Cu3In(BO3)2 [R-3], (01-15) surface by r2SCAN meta-GGA (remark: may be polar) -> surface energy per unit area 0.75 J/m^2
BaPdSi (110) [P2_13] by r2SCAN meta-GGA -> surface energy per unit area 0.88 J/m^2
MoN2 [P-6m2], (10-13) surface by r2SCAN meta-GGA (remark: may be polar) -> surface energy per unit area 2.40 J/m^2
Ta2Si (101) [I4/mcm] by r2SCAN meta-GGA -> surface energy per unit area 2.78 J/m^2
BeGe20Si10N40 (10-1) [Pm] by r2SCAN meta-GGA (remark: may be polar) -> surface energy per unit area 2.08 J/m^2
LiMgSiS (0001) [R-3m] by r2SCAN meta-GGA -> surface energy per unit area 0.37 J/m^2
TaMnGe (11-21) [P-62m] by r2SCAN meta-GGA -> surface energy per unit area 1.87 J/m^2
Cs2AgAsTe4 (133) [Fddd] by r2SCAN+rVV10 -> surface energy per unit area 0.22 J/m^2
PtCuBe4 (111) [F-43m] by r2SCAN meta-GGA -> surface energy per unit area 2.17 J/m^2
KBiO(SO4) [I-4], (101) surface by r2SCAN meta-GGA -> surface energy per unit area 0.09 J/m^2
Pt6Al3Ge2Si (10-1) [P2_1] by r2SCAN meta-GGA -> surface energy per unit area 1.60 J/m^2
löllingite-type RuAs2 (101) by r2SCAN meta-GGA -> surface energy per unit area 1.39 J/m^2